First-principles data

| compound | symmetry | system | functional | remark | result | experimental value |
|---|---|---|---|---|---|---|
| In3Ga5Se8 | - | 2D slab, biaxially strained in plane by -1% | SevenNet-l3i5 (machine-learned potential) | - | energy relative to the unstrained structure 1.608 meV atom⁻¹; average in-plane stress (tensile positive) -0.788 N/m | - |
| cubic spinel Ge2SiN4 | - | - | MACE-MPA-0 (machine-learned potential) | - | formation energy per atom -0.26 eV atom⁻¹ | - |
| NiPd | Pm-3m, cubic | - | DFT (LDA) | - | net magnetic moment μ 0.00 μB per atom | - |
| YGa2AlN4 | Pm, monoclinic | -2.4% equibiaxial strain in (001) | DFT (LDA) | - | energy relative to the unstrained structure 12.40 meV atom⁻¹; mean biaxial stress (tension positive) -6.716 GPa | - |
| Cr5B2P | I4/mcm, tetragonal | - | DFT-PBE | - | average volume per atom 9.9 Å³/atom | - |
| MgSnO3 | R32, rhombohedral | uniaxial ε_[11-20] = +2.4%, ε_⊥ = 0 | PET-OMat-S (machine-learned potential) | - | energy relative to the unstrained structure 5.202 meV atom⁻¹; uniaxial stress (tension positive) 5.817 GPa | - |
| Bi2Ga2Al2S9 | Pbam, orthorhombic | - | DFT-PBEsol | - | average volume per atom 22.8 Å³/atom | - |
| YCd4SbO4 | P4/mmm, tetragonal | - | DFT-PBE | - | formation energy per atom -1.20 eV atom⁻¹ | - |
| LaAgV2O6 | P4/mmm, tetragonal | - | DFT-PBEsol | - | net magnetic moment μ 0.16 μB per atom | - |
| YScInN3 | Cmcm, orthorhombic | - | DFT-PBE | - | hole effective mass (harmonic mean over directions) 0.400 m0; configurational energy (I4mm ordering taken as zero) -2.667 meV atom⁻¹ | - |
| Ni | Fm-3m, cubic | - | DFT-PBE | doubtful | crystallographic density D_x 8.956 g/cm^3 | density 8.902 g/cm³ (99.95% pure) |
| YScSi2O7 | C2 | +1.6% biaxial strain in the (100) plane | PET-OMAD-S (machine-learned potential) | - | average volume per atom 12.3 Å³/atom | - |
| HfVO4 | P21, monoclinic | antiferromagnetic order between adjacent (010) planes | DFT-HSE06 | - | net magnetic moment μ 0.00 μB per atom | - |
| SnZnO2 | C2/m, monoclinic | - | DFT-PBE | - | average volume per atom 13.9 Å³/atom | - |
| W2MoO9 | Cmmm, orthorhombic | - | DFT (LDA) | - | lowest ω_opt(Γ) (< 0 if imaginary) -336.9 cm^-1 | - |
| In2GaP3 | Imm2 | - | DFT-PBEsol | - | average volume per atom 23.5 Å³/atom | - |